Crystal, System, Theory, Remark, Fraction of the band's vibrational character from the assigned motion [%]
clean Ir(111), "band of the rock of CH2 bonded to two C (mixed with the rock of CH3 bonded to C; the higher in wavenumber of 2 such; one mode per cell) at the reacting site after the step Ru(EtCp)2 → C14H17Ru* + H* (Ru(EtCp)2 dissociates at a C-H bond of an ethyl's CH3), supercell cross-section 1.0 nm²", r²SCAN+rVV10, the product may have lower forms, 51
clean Al(111), "band of the symmetric Ru-Al stretch of Al bonded to eight Al and Ru (mixed with the motion of the slab's own bonds; one mode per cell) at the reacting site after the step RuCp2 → Ru(C5H5)* + C5H5*, supercell cross-section 1.1 nm²", r²SCAN+rVV10, "the product may have lower forms; less sure, as it couples to atoms that were held", 53